Calculated properties

Task: estimate the LDA result for SnFe2La (P6_3/mmc) (on the lattice of LaFe2Ge).
Answer: electronic DOS in a window of about ±0.2 eV centered on the Fermi energy 0.764 states/eV per atom, spin polarization ratio near the Fermi energy -14.41 %, highest spin magnetic moment among all atomic sites 1.218 μ_B and element-resolved orbital moment for the most magnetic element 0.024 μ_B